Computed values

DFT (r2SCAN) gives La2O2(SO4) in C2/c a bulk over shear modulus of 2.69, a longitudinal sound speed of 5.53 km/s, a transverse sound speed of 2.76 km/s, a mean sound speed of 3.09 km/s, a Debye temperature of 384 K and a minimum lattice thermal conductivity of 1.1 W/(m K). In experiments on it, the Debye temperature is 360 K (powder, calorimetric, common value for Y, La, Eu compounds, ±50 K). DFT (r2SCAN) predicts that NbMnRuZn in F-43m (remark: metallic, and in good metals electrons carry most of the heat) has a bulk over shear modulus of 2.85, a longitudinal sound speed of 5.27 km/s, a transverse sound speed of 2.58 km/s, a mean sound speed of 2.89 km/s, a Debye temperature of 353 K and a minimum lattice thermal conductivity of 0.97 W/(m K). DFT (r2SCAN) predicts that Co5SiB2 in I4/mcm (remark: metallic, and in good metals electrons carry most of the heat) has a bulk over shear modulus of 2.40, a longitudinal sound speed of 7.03 km/s, a transverse sound speed of 3.64 km/s, a mean sound speed of 4.07 km/s, a Debye temperature of 578 K and a minimum lattice thermal conductivity of 1.8 W/(m K). DFT (r2SCAN) gives Sr2NiCuGe4 in Amm2 (remark: metallic, and in good metals electrons carry most of the heat) a bulk over shear modulus of 1.71, a longitudinal sound speed of 4.60 km/s, a transverse sound speed of 2.64 km/s, a mean sound speed of 2.93 km/s, a Debye temperature of 320 K and a minimum lattice thermal conductivity of 0.74 W/(m K). DFT (r2SCAN) predicts that YPtGa2 in Cmcm (remark: metallic, and in good metals electrons carry most of the heat) has a bulk over shear modulus of 1.96, a longitudinal sound speed of 4.52 km/s, a transverse sound speed of 2.49 km/s, a mean sound speed of 2.78 km/s, a Debye temperature of 314 K and a minimum lattice thermal conductivity of 0.76 W/(m K). DFT (r2SCAN) predicts that Mg2CuAl3 in P6_3/mmc (remark: metallic, and in good metals electrons carry most of the heat) has a bulk over shear modulus of 1.76, a longitudinal sound speed of 6.61 km/s, a transverse sound speed of 3.76 km/s, a mean sound speed of 4.18 km/s, a Debye temperature of 485 K and a minimum lattice thermal conductivity of 1.2 W/(m K). DFT (r2SCAN) gives MgNiRhGa in F-43m (remark: metallic, and in good metals electrons carry most of the heat) a bulk over shear modulus of 3.74, a longitudinal sound speed of 5.14 km/s, a transverse sound speed of 2.28 km/s, a mean sound speed of 2.57 km/s, a Debye temperature of 324 K and a minimum lattice thermal conductivity of 0.96 W/(m K). DFT (r2SCAN) gives FeNi2 in C2/m (remark: metallic, and in good metals electrons carry most of the heat) a bulk over shear modulus of 2.29, a longitudinal sound speed of 6.04 km/s, a transverse sound speed of 3.17 km/s, a mean sound speed of 3.55 km/s, a Debye temperature of 475 K and a minimum lattice thermal conductivity of 1.4 W/(m K). DFT (r2SCAN) predicts that Ca2ZnIn2 in Amm2 (remark: metallic, and in good metals electrons carry most of the heat) has a bulk over shear modulus of 1.71, a longitudinal sound speed of 3.83 km/s, a transverse sound speed of 2.20 km/s, a mean sound speed of 2.44 km/s, a Debye temperature of 246 K and a minimum lattice thermal conductivity of 0.52 W/(m K). DFT (r2SCAN) gives Sr2Pt2In3Sn in Cm (remark: metallic, and in good metals electrons carry most of the heat) a bulk over shear modulus of 1.88, a longitudinal sound speed of 3.44 km/s, a transverse sound speed of 1.92 km/s, a mean sound speed of 2.14 km/s, a Debye temperature of 219 K and a minimum lattice thermal conductivity of 0.48 W/(m K). DFT (r2SCAN) predicts that Sc5TiN6 in C2/m (remark: metallic, and in good metals electrons carry most of the heat) has a bulk over shear modulus of 1.27, a longitudinal sound speed of 10.2 km/s, a transverse sound speed of 6.29 km/s, a mean sound speed of 6.94 km/s, a Debye temperature of 929 K and a minimum lattice thermal conductivity of 2.6 W/(m K). DFT (r2SCAN) predicts that Ag2SnF7 in C2/c has a bulk over shear modulus of 2.03, a longitudinal sound speed of 3.72 km/s, a transverse sound speed of 2.03 km/s, a mean sound speed of 2.26 km/s, a Debye temperature of 283 K and a minimum lattice thermal conductivity of 0.76 W/(m K). r²SCAN+U predicts that Co2FeF6 in C2/m has a bulk over shear modulus of 3.27, a longitudinal sound speed of 5.58 km/s, a transverse sound speed of 2.60 km/s, a mean sound speed of 2.93 km/s, a Debye temperature of 384 K and a minimum lattice thermal conductivity of 1.2 W/(m K). DFT (r2SCAN) predicts that CaAu2Sb in Pmmm (remark: metallic, and in good metals electrons carry most of the heat) has a bulk over shear modulus of 2.31, a longitudinal sound speed of 3.19 km/s, a transverse sound speed of 1.67 km/s, a mean sound speed of 1.87 km/s, a Debye temperature of 195 K and a minimum lattice thermal conductivity of 0.44 W/(m K). DFT (r2SCAN) gives Ca3Pd8Au in R3m (remark: metallic, and in good metals electrons carry most of the heat) a bulk over shear modulus of 2.81, a longitudinal sound speed of 4.25 km/s, a transverse sound speed of 2.09 km/s, a mean sound speed of 2.35 km/s, a Debye temperature of 266 K and a minimum lattice thermal conductivity of 0.68 W/(m K). DFT (r2SCAN) gives NbPd2Au2 in C2/m (remark: metallic, and in good metals electrons carry most of the heat) a bulk over shear modulus of 2.70, a longitudinal sound speed of 4.51 km/s, a transverse sound speed of 2.25 km/s, a mean sound speed of 2.52 km/s, a Debye temperature of 297 K and a minimum lattice thermal conductivity of 0.78 W/(m K). r²SCAN+U predicts that KZrVF7 in Pnna has a bulk over shear modulus of 1.54, a longitudinal sound speed of 4.53 km/s, a transverse sound speed of 2.67 km/s, a mean sound speed of 2.96 km/s, a Debye temperature of 365 K and a minimum lattice thermal conductivity of 0.94 W/(m K). DFT (r2SCAN) gives La5PtZn4 in P4/mmm (remark: metallic, and in good metals electrons carry most of the heat) a bulk over shear modulus of 2.45, a longitudinal sound speed of 3.40 km/s, a transverse sound speed of 1.75 km/s, a mean sound speed of 1.96 km/s, a Debye temperature of 197 K and a minimum lattice thermal conductivity of 0.44 W/(m K). DFT (r2SCAN) predicts that ZrTiInN in P-3m1 (remark: metallic, and in good metals electrons carry most of the heat) has a bulk over shear modulus of 1.52, a longitudinal sound speed of 6.20 km/s, a transverse sound speed of 3.67 km/s, a mean sound speed of 4.06 km/s, a Debye temperature of 481 K and a minimum lattice thermal conductivity of 1.2 W/(m K). DFT (r2SCAN) predicts that La2O2(CO3) in Cmcm has a bulk over shear modulus of 2.58, a longitudinal sound speed of 5.72 km/s, a transverse sound speed of 2.89 km/s, a mean sound speed of 3.24 km/s, a Debye temperature of 397 K and a minimum lattice thermal conductivity of 1.1 W/(m K). DFT (r2SCAN) predicts that La2Rh2AsPO2 in P4mm (remark: metallic, and in good metals electrons carry most of the heat) has a bulk over shear modulus of 2.22, a longitudinal sound speed of 4.72 km/s, a transverse sound speed of 2.50 km/s, a mean sound speed of 2.80 km/s, a Debye temperature of 319 K and a minimum lattice thermal conductivity of 0.79 W/(m K). DFT (r2SCAN) gives MgRhPt6 in P4/mmm (remark: metallic, and in good metals electrons carry most of the heat) a bulk over shear modulus of 2.65, a longitudinal sound speed of 4.40 km/s, a transverse sound speed of 2.20 km/s, a mean sound speed of 2.47 km/s, a Debye temperature of 298 K and a minimum lattice thermal conductivity of 0.80 W/(m K). DFT (r2SCAN) predicts that Rb2Bi(IO3)5 in Aem2 has a bulk over shear modulus of 1.89, a longitudinal sound speed of 3.08 km/s, a transverse sound speed of 1.71 km/s, a mean sound speed of 1.91 km/s, a Debye temperature of 219 K and a minimum lattice thermal conductivity of 0.54 W/(m K). DFT (r2SCAN) gives Al3O3(PO4) in R3m a bulk over shear modulus of 1.96, a longitudinal sound speed of 9.73 km/s, a transverse sound speed of 5.36 km/s, a mean sound speed of 5.97 km/s, a Debye temperature of 822 K and a minimum lattice thermal conductivity of 2.4 W/(m K).